First-principles data

- Ca2HfN4Ti (space group P2/m): r2SCAN meta-GGA me* 0.35 m_0
- Br2F4K2V (space group Fmmm): r2SCAN+U me* 36.00 m_0
- Na2PdSSe (space group Cmc2_1): r2SCAN meta-GGA me* 0.63 m_0
- MoSe3SBr (space group P-1): r2SCAN+rVV10 me* 0.78 m_0
- Cl4Li2Mn (space group Imma): r2SCAN+U me* 2.50 m_0
- AgF8Na2Rb (space group P-1): r2SCAN meta-GGA me* 11.00 m_0
- MgFe4(PO4)4 (space group P-1): r2SCAN+U me* 28.00 m_0
- La2Bi7O14 (space group P1): r2SCAN meta-GGA me* 5.00 m_0
- C4H10CdCl4F6N2 (space group C2/c): r2SCAN+rVV10 me* 0.87 m_0
- BiPO4 (bismuth orthophosphate) (space group I4_1/amd): r2SCAN meta-GGA me* 1.10 m_0
- Mg2PSe (space group Cmmm): r2SCAN meta-GGA me* 0.31 m_0
- AuSnTe3Y (space group P2_1/m): r2SCAN+rVV10 me* 0.39 m_0
- MnO4Ta (space group P2/c): r2SCAN+U me* 1.70 m_0
- BrNZn2 (space group Pnma): r2SCAN meta-GGA me* 0.25 m_0
- CrLi4O6Pd (space group C2): r2SCAN meta-GGA me* 12.00 m_0
- C13H12N4O7 (space group P-1): r2SCAN+rVV10 me* 7.50 m_0